Task: estimate the r2SCAN result for copper aluminium ditelluride in I-42d.
Answer: cell volume per atom 27 Å³/atom

Q: What does HSE06 give for Ac2Br3ClF2 in P3m1?
A: The computed band gap is 5.5 eV.

Q: What does r2SCAN give for LiScS2 in R-3m?
A: The electronic contribution to the dielectric constant is 6.16, the lowest Γ-point optical vibrational wavenumber is 180 1/cm, the wavenumber of the highest vibrational mode at the Brillouin zone center with TO–LO splitting is 404 1/cm, the lowest polar transverse optical phonon frequency ωTO is 180 1/cm and the Δn(0) is 0.72.

Q: What does r2SCAN give for Be2Zn2P3 in I-4m2?
A: The formation energy from the elements is -0.2 eV/atom.

Task: estimate the r2SCAN+rVV10 result for Rb2AgSbI6 in R-3.
Answer: formation energy from the elements -0.9 eV/atom

Q: What does r2SCAN give for Ta2P in Pnnm?
A: The formation energy from the elements is -0.8 eV/atom.

Q: What does r2SCAN give for Y2CuO2 in I4/mmm?
A: The plasma energy (minimum over polarisation directions) is 0.60 eV, the solar absorptance of a flat surface is 56 %, the daylight transmittance at a film thickness of 200 nm is 3 % and the ωp,mid/ωp,max (principal values) is 1.

Task: estimate the HSE06 result for CuHgAlSe3 in Cm.
Answer: magnetization M 0.0 μB/atom

Task: estimate the r2SCAN+rVV10 result for Cs2Ge2Br3Cl3 in P1.
Answer: magnetization M 0.0 μB/atom

Q: What does optB86b-vdW give for wolframite-type indium orthotantalate?
A: The calculated density is 8.14 g/cm3 and the signed distance to the hull of all other phases (positive above) is -48 meV/atom.

Task: estimate the r2SCAN result for Fe2RuIr in I4/mmm.
Answer: rms Fermi velocity 4.32 10⁵ m/s

Q: What does r2SCAN+rVV10 give for Ga2Te2Se in Cc?
A: The magnetization M is 0.0 μB/atom.

Task: estimate the r2SCAN result for AgI in P63/mmc.
Answer: electronic contribution to the dielectric constant 6.72
When AgI (phase not stated) is measured, the electronic permittivity is 4.9 (optical dielectric constant).

Q: What does r2SCAN+D4 give for Hg4As2BrCl in Pmma?
A: The electron band mass is 0.11 m0.

Task: estimate the PBEsol with the coupling to phonons result for AlB2-type BaGa2 in P6/mmm.
Answer: electronic specific heat coefficient γ 9.77 mJ/(mol K²)

Task: estimate the r2SCAN result for cubic K2LiAlF6 in Fm-3m.
Answer: formation energy from the elements -3.5 eV/atom